First-principles data

Calculations on rock-salt aluminum antimonide with r2SCAN+D4 (remark: doubtful) yield a density of states within about 0.4 eV of the Fermi level of 0.462 states/eV per atom.
Calculations on HfRu₂Sc (space group No. 123) with PET-OMAD-S (machine-learned potential) yield a bulk modulus of 164 GPa.
Calculations on the (112̄0) surface plane of ordered PbS₀.₂Se₀.₄Te₀.₄ (space group No. 160) (8.8 Å film) with vdW-DF-C09 (remark: doubtful: it includes the strain energy of another functional's geometry) yield a surface energy of 0.52 J/m².
Calculations on ordered Hf₀.₅Ti₀.₂₅Zr₀.₂₅S₂ (space group No. 10) with PBE+D3(BJ) yield a mean distance from Hf to its 6 nearest neighbours of 2.532 Å and a mean distance from Ti to its 6 nearest neighbours of 2.454 Å.
Calculations on NbSe₄Te₄W₃ (space group No. 6) with LDA (remark: doubtful: it includes the strain energy of another functional's geometry) yield a formation energy of -0.37 eV per atom.
With PBE0@PBE, we obtain for the (001) surface plane of B1 lead(II) selenide (15.5 Å film) an electron affinity of 3.41 eV. As measured, PbSe (Fm-3m) has an electron affinity of 4.2 eV.
With Stillinger-Weber (force field), we obtain for Cd3ZnTe2Se2 (space group Amm2) a volume of 29.3 Å³ per atom.
Calculations on a 2D sheet of ordered PtS₀.₅Se₁.₅ (space group No. 6) (2 layers) with r2SCAN+rVV10 yield a calculated smallest direct gap of 1.191 eV.